Calculated properties

Cl-covered Si(110), reaction SiCl2(g) + Cl* → SiCl3* (insertion in a surface bond) at a surface Si atom, 1.25 nm² cell / transition-state theory on rev-vdW-DF2//r²SCAN+rVV10 (remark: not checked against measurements; includes the strain of a crowded layer) / log10 of the reaction rate per free site in s⁻¹ from the gas at 1 Torr and 400 °C -6.3 / log10 of the reaction rate per free site in s⁻¹ from the gas at 1 Torr and 600 °C -4.6 / log10 of the reaction rate per free site in s⁻¹ from the gas at 1 Torr and 800 °C -3.4 / log10 of the reaction rate per free site in s⁻¹ from the gas at 1 Torr and 1000 °C -2.7 / lg(k/s⁻¹), adsorbed state → TS, at 400 °C 2.3 / lg(k/s⁻¹), adsorbed state → TS, at 600 °C 4.3
Mg-doped wurtzite ZnO with Mg on 75% of cation sites, stress-free, Mg36Zn12O48 SQS supercell, one configuration / r²SCAN+rVV10 / V/N_cation 23.43 Å³ / c/a axial ratio 1.558 / internal parameter u averaged over the cell 0.3897
otherwise uncovered silicon (001) surface with 2×1 periodicity, reaction Cl* + H* → HCl(g) (recombinative desorption) at neighbouring atoms of two dimers in one row (Si-Cl and C-H), 2.36 nm² supercell / RPBE//r²SCAN+rVV10 (remark: r2SCAN+rVV10 missed its lab check on barriers; a higher saddle may lie on the way; a state with two lone dangling bonds may have a lower, spin-polarized form; other bonds change too; the surface rearranged as it relaxed) / ΔE‡ 2.37 eV / reverse activation barrier measured from the adsorbed final state 0.06 eV / energetic span of the reaction path, desorption included (largest rise from any state to a later one) 2.37 eV
HfCp2Cl2 adsorbed on bare Cu(111), adsorbed without dissociation, 1.14/nm² / rev-vdW-DF2 / shortest Cl_ads–Cu_surf bond distance 2.56 Å
Zn(C2H5)2 adsorbed on Rh(111) precovered with 6.0 Cl per nm², 1.01 nm² cell / rev-vdW-DF2 / net atoms-in-molecules (AIM) charge of the adsorbate 0.19 e / Δφ on adsorption -0.39 eV / highest harmonic vibrational frequency of the adsorbate 2998 cm-1
InAs:B (F-43m, [B] = 1.1×10²¹ cm⁻³, 6.25% of the In sublattice), ordered doping with neutral centers, lattice parameters constrained to undoped r2SCAN+rVV10 values, excluding spin-orbit coupling / HSE06 on r²SCAN geometries (remark: not checked against measurements) / zone-folding-corrected conduction-band group velocity relative to the undoped band's, at the Fermi level that one electron per dopant would give 0.93 / spectral weight of the unfolded conduction band at the level corresponding to one electron per dopant 82 % / B contribution to the conduction band at the energy reached by filling it with one electron per dopant 4.5 % / contribution of the replaced host atom to the conduction band before doping, at the Fermi level for one electron per dopant 3.3 %
a single Mo adatom on Zr(0001) / transition-state theory on PBEsol (remark: the same calculation in r2SCAN+rVV10 missed its lab check on barriers; functionals disagree on its spin; the prefactor is assumed, and may be tenfold off) / site-exchange rate per path with a top-layer atom, 25 °C 8.2e+06 s⁻¹ / site-exchange rate per path with a top-layer atom, 100 °C 1e+08 s⁻¹ / site-exchange rate per path with a top-layer atom, 250 °C 1.8e+09 s⁻¹ / site-exchange rate per path with a top-layer atom, 400 °C 8.6e+09 s⁻¹
bare W(110) surface, reaction Ru(tmm)(CO)3 → Ru(CO)3* + tmm* (Ru(tmm)(CO)3 = tricarbonyl(trimethylenemethane)ruthenium), surface cell area 1.13 nm² / RPBE//r²SCAN+rVV10 (remark: r2SCAN+rVV10 missed its lab check on barriers; a higher saddle may lie on the way) / transition-state energy relative to the separated reactants -1.91 eV